First-principles data

Crystal & Functional & Remark & Enthalpy of reaction at 298 K [kJ/mol] \\
\hline
gas-phase silylation TiCpCl3 + SiH4 → Ti(SiH3)CpCl2 + HCl & PW6B95-D3(BJ)//ωB97X-D3(BJ) & not checked against measurements & 133.6 \\